## Mg4Cu3Ag (P4/mmm)
r2SCAN results
mean Bader basin volume (Mg): 6.0 Å³
mean Bader basin volume (Cu): 24.9 Å³
mean Bader basin volume (Ag): 28.8 Å³

## GeAs3 (R-3m)
r²SCAN+rVV10 results
mean Bader basin volume (Ge): 19.3 Å³
mean Bader basin volume (As): 22.1 Å³

## tetragonal Sc6C2Bi3 (I4/mmm, No. 139)
r2SCAN results
mean Bader basin volume (Sc): 11.9 Å³
mean Bader basin volume (C): 19.2 Å³
mean Bader basin volume (Bi): 43.3 Å³

## LiPdGa (P-3m1)
r2SCAN results
mean Bader basin volume (Li): 3.3 Å³
mean Bader basin volume (Pd): 22.3 Å³
mean Bader basin volume (Ga): 16.4 Å³

## orthorhombic Al3Ga8Y3 (Immm, No. 71)
r2SCAN results
mean Bader basin volume (Y): 16.5 Å³
mean Bader basin volume (Ga): 20.9 Å³
mean Bader basin volume (Al): 15.0 Å³

## hexagonal Cu3Mg3Y (P63/m, No. 176)
r2SCAN results
mean Bader basin volume (Y): 16.2 Å³
mean Bader basin volume (Mg): 9.0 Å³
mean Bader basin volume (Cu): 28.7 Å³

## Sr8Ga7 (P213)
r2SCAN results
mean Bader basin volume (Sr): 24.9 Å³
mean Bader basin volume (Ga): 39.9 Å³

## orthorhombic BaH4S3 (Pmc21, No. 26)
r²SCAN+rVV10 results
mean Bader basin volume (Ba): 27.0 Å³
mean Bader basin volume (H): 6.4 Å³
mean Bader basin volume (S): 31.3 Å³

## cubic NiCo4Nb (F-43m, No. 216)
r2SCAN results
mean Bader basin volume (Nb): 13.4 Å³
mean Bader basin volume (Co): 11.5 Å³
mean Bader basin volume (Ni): 12.7 Å³

## Fr3CrH6 (Fm-3m)
r2SCAN results
mean Bader basin volume (Fr): 40.8 Å³
mean Bader basin volume (Cr): 11.6 Å³
mean Bader basin volume (H): 12.4 Å³

## monoclinic Bi2IrRhZr2 (Pm, No. 6)
r2SCAN results
mean Bader basin volume (Zr): 15.3 Å³
mean Bader basin volume (Rh): 22.7 Å³
mean Bader basin volume (Ir): 25.8 Å³
mean Bader basin volume (Bi): 26.8 Å³

## trigonal MoBaNaF6 (P312, No. 149)
r²SCAN+U results
mean Bader basin volume (Na): 7.9 Å³
mean Bader basin volume (Ba): 26.7 Å³
mean Bader basin volume (Mo): 13.0 Å³
mean Bader basin volume (F): 17.4 Å³

## monoclinic Hg4SiSe6 (Cc, No. 9)
r²SCAN+rVV10 results
mean Bader basin volume (Hg): 25.0 Å³
mean Bader basin volume (Si): 7.8 Å³
mean Bader basin volume (Se): 30.2 Å³

## Ba2Au4GeSb3 (P-4m2)
r²SCAN+rVV10 results
mean Bader basin volume (Ba): 26.4 Å³
mean Bader basin volume (Au): 25.7 Å³
mean Bader basin volume (Ge): 21.2 Å³
mean Bader basin volume (Sb): 25.6 Å³

## orthorhombic AgTi2N (Pmmn, No. 59)
r2SCAN results
mean Bader basin volume (Ti): 10.6 Å³
mean Bader basin volume (Ag): 21.1 Å³
mean Bader basin volume (N): 11.3 Å³

## orthorhombic YNiSO7H3 (Pnma, No. 62)
r²SCAN+U results
mean Bader basin volume (Y): 12.4 Å³
mean Bader basin volume (Ni): 8.8 Å³
mean Bader basin volume (H): 1.9 Å³
mean Bader basin volume (S): 3.5 Å³
mean Bader basin volume (O): 14.2 Å³

## CsYCrCl6 (C2)
r²SCAN+U+rVV10 results
mean Bader basin volume (Cs): 39.0 Å³
mean Bader basin volume (Y): 14.0 Å³
mean Bader basin volume (Cr): 11.8 Å³
mean Bader basin volume (Cl): 33.5 Å³

## monoclinic InSc3Se (P21/m, No. 11)
r2SCAN results
mean Bader basin volume (Sc): 14.8 Å³
mean Bader basin volume (In): 35.2 Å³
mean Bader basin volume (Se): 31.3 Å³

## tetragonal Pa2SrCl11 (I4/mcm, No. 140)
r²SCAN+rVV10 results
mean Bader basin volume (Sr): 19.6 Å³
mean Bader basin volume (Pa): 18.8 Å³
mean Bader basin volume (Cl): 32.2 Å³

## CsC8 (P6/mmm)
r2SCAN results
mean Bader basin volume (Cs): 47.8 Å³
mean Bader basin volume (C): 10.1 Å³

## trigonal NpCoBaO6 (P312, No. 149)
r²SCAN+U results
mean Bader basin volume (Ba): 26.1 Å³
mean Bader basin volume (Co): 7.3 Å³
mean Bader basin volume (Np): 13.4 Å³
mean Bader basin volume (O): 14.9 Å³

## tetragonal Ag2RhLa (I4/mmm, No. 139)
r2SCAN results
mean Bader basin volume (La): 19.4 Å³
mean Bader basin volume (Rh): 21.3 Å³
mean Bader basin volume (Ag): 19.5 Å³

## cubic InZnRhZr (F-43m, No. 216)
r2SCAN results
mean Bader basin volume (Zr): 14.2 Å³
mean Bader basin volume (Rh): 21.5 Å³
mean Bader basin volume (Zn): 15.2 Å³
mean Bader basin volume (In): 18.0 Å³

## PdRh5Te8 (F-43m)
r2SCAN results
mean Bader basin volume (Pd): 23.8 Å³
mean Bader basin volume (Rh): 18.9 Å³
mean Bader basin volume (Te): 27.1 Å³